DFT results

Q: What does r²SCAN+rVV10 give for Ta3V2Ni intermetallic (Cmmm, #65) (remark: doubtful: it includes the strain energy of another functional's geometry)?
A: The excess enthalpy over a mechanical mixture of Cmmm V5Ni and Cmmm Ta5Ni is -22.36 meV/atom.